Computed values

At the r2SCAN + transition-state theory level, F on O's site in amorphous InGaZnO4 (cooled at 270 K/ps) (mean over sites) (remark: a learned potential made the glass; not checked against measurements; a lower hop is often missed; one hop doesn't show how mobile it is; leaves out hops that are too fast for the theory, which lowers the mean) shows a log10 of the F jump frequency per second via the lowest-barrier path, q = +1, at 100 °C of -5.0, a log10 of the F jump frequency per second via the lowest-barrier path, q = +1, at 250 °C of 0.2 and a log10 of the F jump frequency per second via the lowest-barrier path, q = +1, at 400 °C of 3.1.
At the HSE06 + transition-state theory with r2SCAN prefactors level, H interstitial in 1:2:4 (Ga:Sn:Zn) amorphous Ga-Sn-Zn oxide (site-averaged) (remark: a learned potential made the glass; not checked against measurements; a larger cell would probably lower r2SCAN's barrier at some sites) shows a log10 k_hop(100 °C) in s⁻¹, minimum-Ea transfer of H from a metal cation to a lattice oxygen giving OH, charge state -1 of 2.6, a log10 k_hop(250 °C) in s⁻¹, minimum-Ea transfer of H from a metal cation to a lattice oxygen giving OH, charge state -1 of 5.7 and a log10 k_hop(400 °C) in s⁻¹, minimum-Ea transfer of H from a metal cation to a lattice oxygen giving OH, charge state -1 of 7.5.